DFT results

Compound  Symmetry  System  Method  Remark  Result
orthorhombic B1 Pt3  P222₁  carbon incorporated on the boron sublattice (C_B), substituted fraction x = 1/8  r2SCAN  -  density of states within about 0.4 eV of the Fermi level 0.422 states/eV per atom
1T-SiTe2  P-3m1  -  MN12-L  -  density of states within about 0.4 eV of the Fermi level 0.330 states/eV per atom
tetragonal Cu2 Ga2 Ni1 Pd1 Zr2  P4̄m2  -  HSE06  -  density of states within about 0.4 eV of the Fermi level 0.286 states/eV per atom
tetragonal Bi1 Sc4 Se3  I4/mmm  -  PBEsol  -  density of states within about 0.4 eV of the Fermi level 0.561 states/eV per atom
hexagonal Bi2 Sc6 Zn1  P6̄2m  neutral hydrogen interstitial (Hᵢ), 27-atom simulation cell  HSE06  -  density of states within about 0.4 eV of the Fermi level 0.757 states/eV per atom
Y2Pd2Ga3  C2/m  neutral Pd-on-Y antisite, 28-atom cell  PBEsol  -  density of states within about 0.4 eV of the Fermi level 0.516 states/eV per atom
NiCu7Zn4  P-1  -  EV93  -  density of states within about 0.4 eV of the Fermi level 0.338 states/eV per atom
Mg3PtAl3Ge2  P-62m  Sb substituting for Ge, 1 in 6  LDA  -  density of states within about 0.4 eV of the Fermi level 0.190 states/eV per atom
tetragonal Ir1 Nb1  P4/mmm  beryllium incorporated on the iridium sublattice (Be_Ir), substituted fraction x = 1/16  r2SCAN  -  density of states within about 0.4 eV of the Fermi level 0.745 states/eV per atom
tetragonal Pt1 Si2 Zr2  P4/mbm  copper incorporated on the platinum sublattice (Cu_Pt), substituted fraction x = 1/6  HSE06  -  density of states within about 0.4 eV of the Fermi level 0.314 states/eV per atom
face-centered tetragonal indium  -  -  rev-vdW-DF2  -  density of states within about 0.4 eV of the Fermi level 0.411 states/eV per atom
trigonal Se10 Sn4 Ta1  P3̄m1  chlorine incorporated on the selenium sublattice (Cl_Se) (site 2 of 5), substituted fraction x = 1/30  HSE06+D3(BJ)  -  density of states within about 0.4 eV of the Fermi level 0.209 states/eV per atom
monoclinic Nb1 Si4 Ti1  C2/m  neutral silicon-site vacancy (V_Si) (next to 1 Nb, 4 Si and 3 Ti), 36-atom simulation cell  BEEF-vdW  -  density of states within about 0.4 eV of the Fermi level 0.355 states/eV per atom
tetragonal Ag1 O2 Sr1  P4/mmm  neutral strontium-site vacancy (V_Sr), 32-atom simulation cell  r²SCAN+D3(BJ)-ATM  -  density of states within about 0.4 eV of the Fermi level 0.244 states/eV per atom
cubic In2 Ir1  Fm3̄m  neutral iridium self-interstitial (Irᵢ), 24-atom simulation cell  r2SCAN  -  density of states within about 0.4 eV of the Fermi level 0.410 states/eV per atom
HfPtZn  P21/m  -  mBEEF  -  density of states within about 0.4 eV of the Fermi level 0.410 states/eV per atom
YB6  Pm-3m  Ir substituting for Y, 1 in 4  optB88-vdW  -  density of states within about 0.4 eV of the Fermi level 0.141 states/eV per atom
Cr  Pm-3n  -  mBEEF  -  density of states within about 0.4 eV of the Fermi level 0.689 states/eV per atom
tetragonal Al1 Sc6 Sn1  P4/mmm  lead incorporated on the tin sublattice (Pb_Sn), substituted fraction x = 1/4  r2SCAN  -  density of states within about 0.4 eV of the Fermi level 1.434 states/eV per atom
rhombohedral In5 N3 P2  R3m  neutral nitrogen-site vacancy (V_N) (site 1 of 3), 30-atom simulation cell  PBEsol  doubtful: it relaxed to a cell whose proportions differ from the given one's by over 8%  density of states within about 0.4 eV of the Fermi level 0.166 states/eV per atom
Y3CuAl3  P-1  -  HSE06  -  density of states within about 0.4 eV of the Fermi level 0.575 states/eV per atom
TiMn2  Fd-3m  -  r2SCAN  doubtful  density of states within about 0.4 eV of the Fermi level 0.740 states/eV per atom; spin polarisation near the Fermi level 51.90 %; largest spin moment on one atom 1.790 μB
tetragonal C1 Hf6 N6 V1  I4/mmm  fluorine incorporated on the nitrogen sublattice (F_N) (site 1 of 3), x_F = 16.7%  PBEsol  -  density of states within about 0.4 eV of the Fermi level 0.386 states/eV per atom
tetragonal Cu1 Ir2 Ti1  P4/mmm  -  BEEF-vdW  -  density of states within about 0.4 eV of the Fermi level 0.790 states/eV per atom
δ-Pd₂Al₃  P3̄m1  antimony incorporated on the palladium sublattice (Sb_Pd), substituted fraction x = 1/12  PBEsol+SOC  -  density of states within about 0.4 eV of the Fermi level 0.219 states/eV per atom
tetragonal Al5 Rh4 Ru1  P4/mmm  palladium incorporated on the ruthenium sublattice (Pd_Ru), substituted fraction x = 1/4  PBEsol  -  density of states within about 0.4 eV of the Fermi level 0.240 states/eV per atom
PdSe  P42/mmc  As substituting for Se, 12.5% As  HISS  -  density of states within about 0.4 eV of the Fermi level 0.131 states/eV per atom
GaBSb2  R3m  Sn substituting for Ga, 25% Sn  PBEsol  -  density of states within about 0.4 eV of the Fermi level 0.265 states/eV per atom
HfPtNi4  F-43m  Mn substituting for Ni, 1 in 16  PBEsol+SOC  -  density of states within about 0.4 eV of the Fermi level 1.026 states/eV per atom; net spin moment of the cell 3.524 μB; largest spin moment on one atom 2.795 μB; largest orbital moment on one atom, in size 0.018 μB
Hf2NiP  P-1  As substituting for P, 1 in 8  r2SCAN  -  density of states within about 0.4 eV of the Fermi level 0.572 states/eV per atom
tetragonal Cr1 Pt6 Sb1  P4/mmm  neutral platinum-site vacancy (V_Pt) (next to 2 Cr, 8 Pt and 2 Sb), 32-atom simulation cell  HISS  -  density of states within about 0.4 eV of the Fermi level 0.305 states/eV per atom; spin polarisation near the Fermi level 6.28 %; net spin moment of the cell 19.06 μB; largest spin moment on one atom 3.490 μB
Sr2MgRhO6  R-3  -  PBEsol  not the ground state  density of states within about 0.4 eV of the Fermi level 0.502 states/eV per atom; spin polarisation near the Fermi level -2.94 %; largest spin moment on one atom 0.919 μB